Calculated properties

PET-OMAD-S (machine-learned potential) run on Cd2HgZnTe4 (P3m1) finished: VRH shear modulus G = 14.42 GPa, polycrystalline Young's modulus (Hill) = 38.80 GPa, C11 = 60.41 GPa, C12 = 34.61 GPa, C13 = 27.44 GPa, C33 = 76.61 GPa
DFT-LDA run on InGaSbAs (P4/nmm) (remark: doubtful) finished: electronic density of states near the Fermi level (within about 0.2 eV) = 0.355 states/eV per atom
HSE run on WIr4Al5 (P4/mmm) finished: calculated band-gap energy = 0.00 eV
DFT-LDA run on MnTe2 (P-3m1), at the lattice parameters of VTe2 finished: net spin moment = 0.71 μB per atom
DFT-LDA run on SrBeSbH (P3m1), +3% axial strain in the [0001] direction finished: lowest q = 0 optical phonon frequency ν_opt (minus sign if imaginary) = 123.9 cm^-1
SOGGA run on Fr2MgH4 (I4/mmm) finished: enthalpy of formation = -0.21 eV per atom
HSE12 run on LaSc3S4 (Pm-3m) (remark: without LO-TO splitting) finished: highest-frequency Γ mode without LO–TO splitting = 391 cm^-1
HISS run on Si2CSn (Fmm2), (010) biaxial strain, ε = -3% finished: ΔE vs. the undeformed cell = 29.42 meV per atom, mean biaxial stress (tension positive) = -8.632 GPa
M06-SX run on Al2PTaO8 (Cmmm) finished: calculated Eg (direct) = 3.701 eV
rVV10 run on TiMo3Se2Te6 (P3m1), +2% axial strain in the [1-100] direction finished: electronic density of states near the Fermi level (within about 0.4 eV) = 0.325 states/eV per atom, ΔE vs. the undeformed cell = 3.020 meV per atom, σ (uniaxial, tension positive) = 1.894 GPa
HSE run on BaTl2Se4 (Cccm) finished: calculated band-gap energy = 1.88 eV
r²SCAN run on BeHgZn2S4 (R3m), -1.5% axial strain in the [1-100] direction finished: unit cell dimension a = 3.748 Å, cell length c = 38.14 Å, ρ = 4.979 g/cm3, mean nearest-neighbour (NN) spacing = 2.260 Å, shortest center-to-vertex distance in the S coordination polyhedron = 2.078 Å, longest center-to-vertex distance in the S coordination polyhedron = 2.534 Å
r2SCAN+D3(BJ) run on PdNb2S4TeSe (Cm) finished: Se–neighbour distance averaged over the 3 closest atoms = 2.572 Å, Te–neighbour distance averaged over the 3 closest atoms = 2.752 Å
r²SCAN run on Mg4Cd2TeSe5 (P1) finished: ρ = 4.144 g/cm3, mean nearest-neighbour (NN) spacing = 2.603 Å, unit cell dimension a = 7.448 Å, b lattice parameter = 7.454 Å, cell length c = 7.460 Å, Te–neighbour distance averaged over the 4 closest atoms = 2.771 Å
PET-MAD-S 1.6 (machine-learned potential) run on LiCuSi4P6 (Cm) finished: mean atomic volume = 18.3 A^3/atom
GGA-PBEsol run on VMo2P3 (R32) finished: bulk modulus B0 = 221 GPa